P63/mmc Tb(10-10) on R-3m NaTmS2(10-14) was studied in r2SCAN+rVV10 with HSE06 band edges (remark: this method failed a lab check: a barrier's change between two metals on one substrate; 4f levels left out), where its electron Schottky barrier equals 0.18 eV and its hole Schottky barrier equals 2.99 eV.